formula; symmetry; case; functional; remark; result
Al3B5C; Amm2; -; DFT (PBE); -; "lattice constant a 3.503 Å; lattice constant b 2.930 Å; lattice constant c 15.26 Å; density 3.116 g/cm³; mean distance to the nearest neighbour 1.914 Å; shortest distance from Al to its first shell of neighbours 2.349 Å"
SbB5P6; Amm2; -; DFT (r2SCAN); -; theoretical band gap 0.00 eV
TaSi5C6; Pm; -; DFT (r2SCAN); -; theoretical band gap 0.00 eV
Zn2InGaO5; P63/mmc; under biaxial strain of +1.5% in the (0001) plane; DFT (PBEsol); -; "energy relative to the unstrained cell 3.995 meV/atom; mean in-plane stress, positive in tension 3.624 GPa"
In6Te7; P21/m; under an applied pressure of 2 GPa; DFT (PBEsol); -; "lattice constant a 9.764 Å; lattice constant b 4.263 Å; lattice constant c 18.13 Å; density 7.094 g/cm³; mean distance to the nearest neighbour 2.917 Å; shortest distance from In to its first shell of neighbours 2.860 Å"
Eu3NbB7; Cmcm; -; PBE+U; -; largest spin moment on one atom 6.650 μB
Ti2CN; R-3m; +6.75% shear strain between [0001] and [11-20]; WC; -; "density of states within about 0.2 eV of the Fermi level 0.329 states/eV per atom; mean Fermi velocity 5.878 10⁵ m/s"
Cs3Na2Br5; I4/mmm; -; DFT (r2SCAN); -; energy of formation -1.92 eV per atom
Al2SeS; -; sheet, -1.5% biaxial strain in its plane; DFT (PBEsol); doubtful; electron affinity 4.16 eV
InGaSe2; I222; -; DFT (PBE); -; volume 26.7 Å³ per atom
GeSb2Te4; R-3m; uniaxial strain ε = -1.5% along [1-100]; DFT (PBEsol); -; "density of states within about 0.2 eV of the Fermi level 0.334 states/eV per atom; energy relative to the unstrained cell 0.859 meV/atom; uniaxial stress, positive in tension -0.592 GPa"
MgSn5O6; P4mm; under biaxial strain of -0.75% in the (001) plane; r²SCAN+D3(BJ); -; strain normal to the (001) plane 0.686 %
NiCu; Cmmm; -; vdW-DF-C09; doubtful: it includes the strain energy of another functional's geometry; energy of formation 0.06 eV per atom
In2AlSb3; Cm; Cm ordered phase, 39% dissimilar pairs; PET-OMat-S (machine-learned potential); -; energy of formation -0.12 eV per atom
Au2CuSn3; C2/m; under biaxial strain of +0.5% in the (001) plane; DFT (PBE); -; volume 22.4 Å³ per atom
Mg5Se4Te; I-4m2; -; DFT-LDA; -; bulk modulus 50 GPa